At the r²SCAN level, Mg4HfIn7 (P-3m1) shows a free-carrier plasma frequency of 5.91 eV, a √⟨v_F²⟩ of 8.24 ×10⁵ m/s, a bulk resistivity × electron mean free path of 13.3 ×10⁻¹⁶ Ω m², a minimum unscreened plasma frequency of 2.99 eV, a maximum Drude plasma frequency of 6.92 eV and a ρλ along the most favorable axis of 10.5 ×10⁻¹⁶ Ω m².

At the r²SCAN level, YHgPb2 (P4/mmm) shows an imaginary part of the interband dielectric function at 0.5 eV of 91, an imaginary part of the interband dielectric function at 0.75 eV of 40, an imaginary part of the interband dielectric function at 1 eV of 33, an imaginary part of the interband dielectric function at 1.25 eV of 25, an imaginary part of the interband dielectric function at 1.5 eV of 23 and an imaginary part of the interband dielectric function at 2 eV of 19.

According to r²SCAN, monoclinic Y6C2AsS3 (C2/m) has an imaginary part of the interband dielectric function at 0.5 eV of 3.8, an imaginary part of the interband dielectric function at 0.75 eV of 0.62, an imaginary part of the interband dielectric function at 1 eV of 0.34, an imaginary part of the interband dielectric function at 1.25 eV of 0.41, an imaginary part of the interband dielectric function at 1.5 eV of 1.5 and an imaginary part of the interband dielectric function at 2 eV of 5.7.

At the r²SCAN level, tetragonal Zr6CuAl (I4/mmm) shows a hyperbolic spectral bandwidth Δ(ħω) of 0.00 eV and an avg. Im ε_inter for λ from 800 to 2500 nm of 40.